We ran BLYP on LiHfIrSn [No. 216] and found that its theoretical smallest direct gap is 1.861 eV. We ran PBEsol0 on GeSb2S4 [No. 160] (-1.6% biaxial strain parallel to (0001)) and found that its theoretical smallest direct gap is 0.658 eV. We ran HSE06 hybrid DFT on V2CoIrSi2 [No. 115] (under uniaxial strain of +2% in the [110] direction) and found that its theoretical smallest direct gap is 1.238 eV, its E(ε) − E(0) is 3.816 meV atom⁻¹ and its applied uniaxial stress (σ > 0 for tension) is 4.338 GPa. We ran HSE06 hybrid DFT on CdZn2Se3 [No. 156] and found that its theoretical smallest direct gap is 1.580 eV. When Nb2MoO8 [Cmm2] (on the lattice of V2MoO8) is calculated with PBEsol0, the theoretical smallest direct gap is 3.924 eV and the optical transition energy (median) is 8.537 eV. When vacancy-ordered double perovskite Rb2PtCl6 [No. 225] (+1% (001) biaxial strain, out-of-plane dimension fixed) is calculated with HSE06 hybrid DFT, the theoretical smallest direct gap is 3.303 eV. We ran HSE06 hybrid DFT on In2ZrF6 [P-31m] (at 3 GPa) and found that its theoretical smallest direct gap is 2.555 eV. When CdHg3STe3 [No. 38] (+2% (001) biaxial strain, out-of-plane dimension fixed) is calculated with PBE0, the theoretical smallest direct gap is 0.654 eV. We ran PBEsol+SOC on Ag2LaYS4 [No. 119] and found that its theoretical smallest direct gap is 1.851 eV. We ran revM06 on C34H30N4S2 [No. 2] (2 GPa) (remark: doubtful: the step to a band edge, which was taken from another method's bands, may not hold here) and found that its theoretical smallest direct gap is 2.531 eV. We ran DD-r2SCANH on C16H10ZnN4S4 [C2] (+1% biaxial strain in the (010) plane) and found that its theoretical smallest direct gap is 4.890 eV. When MgCdZn4O6 [No. 143] (+1.5% biaxial strain parallel to (0001)) is calculated with GW (G0W0 from r2SCAN), the theoretical smallest direct gap is 2.515 eV. We ran HSE06 hybrid DFT on Ga2NP [No. 31] and found that its theoretical smallest direct gap is 0.406 eV. When Li2RaSiSe4 [No. 121] (with the lattice vectors of Li2RaGeSe4) is calculated with HSE06 hybrid DFT, the theoretical smallest direct gap is 3.031 eV. When GaB2P2Sb [No. 156] is calculated with r2SCAN meta-GGA, the theoretical smallest direct gap is 0.637 eV. When C12H24N2S2 [No. 2] (4.5 GPa) is calculated with HSE06+D3(BJ), the theoretical smallest direct gap is 2.850 eV and the hole conductivity effective mass (directional harmonic mean) is 3.797 m_e.